Computed values

Compound	System	Functional	Remark	Result
single Cd atom on freestanding pristine monolayer MoSe2 in the 1H phase	-	HSE06+rVV10 on r²SCAN+rVV10 geometries	not checked against measurements	barrier to pass through the sheet from where it lands 4.71 eV
zb-AlN:Sc with Sc on 41.7% of cation sites	zero pressure, one Al28Sc20N48 SQS	r²SCAN+rVV10	not checked against measurements	energy relative to the wurtzite phase 115.6 meV per formula unit
interstitial In inside the layer in free-standing monolayer InSe	-	rev-vdW-DF2	the same atoms are lower as another defect; not checked against measurements	formation energy when neutral (from solid In) 2.34 eV; formation energy when neutral (In-rich) 2.34 eV; formation energy when neutral (Se-rich) 3.22 eV
Ti(NH)Cl4* + H* → Ti(NH)Cl3* + HCl* on TiN(100) (N/Ti termination)	-	harmonic transition-state theory on rev-vdW-DF2	this method missed its lab check on barriers; only an estimate, as no saddle converged; a reactant or product has no intact minimum	log10 of the forward rate constant in s⁻¹ (200 °C, per site at unit coverages) -1.9; log10 of the forward rate constant in s⁻¹ (300 °C, per site at unit coverages) 0.8; log10 of the forward rate constant in s⁻¹ (400 °C, per site at unit coverages) 2.7